Calculated properties

Within r2SCAN+U, Na3Y2CrO6 in C2/m is found to have a 4d-projected electron count per Y site in the occupied bands of 1.3, an occupied Y 4d band centre relative to the VBM of -2.92 eV, a 3d-projected electron count per Cr site in the occupied bands of 4.1, an occupied Cr 3d band centre relative to the VBM of -1.84 eV, a 2p-projected electron count per O site in the occupied bands of 5.1 and an occupied O 2p band centre relative to the VBM of -2.31 eV.

Within r²SCAN, La2Pt3InAl4 in P-4m2 is found to have a 5s-projected electron count per In site in the occupied bands of 1.0, a centre of gravity of the occupied In 5s states with respect to the Fermi energy of -6.51 eV, a 5p-projected electron count per In site in the occupied bands of 2.2, a centre of gravity of the occupied In 5p states with respect to the Fermi energy of -3.32 eV, a 3p-projected electron count per Al site in the occupied bands of 2.1 and a centre of gravity of the occupied Al 3p states with respect to the Fermi energy of -3.04 eV.